With r2SCAN+rVV10, we obtain for a C atom (in CH5OSi; bonded to 3 H and Si) of the adsorbed product of the step O-SiHMe(OEt)* + H2O → O-SiHMe(OH)* + EtOH (earlier: SiHMe(OEt)2 binds at O-H and loses OEt as EtOH) on amorphous SiO2 bearing 4.1 OH groups per square nanometer (adsorbed at a surface density of 0.69 × 10¹⁴ per cm²) (remark: one small patch, and a learned potential made the glass; the surface is metastable, as it has a lower form; the product may have lower forms) an internuclear distance of the carbon-hydrogen bond of 1.09 Å, an internuclear distance of the carbon-silicon bond of 1.83 Å and a height h above the top non-H atom of the adsorbate-free slab of 1.9 Å.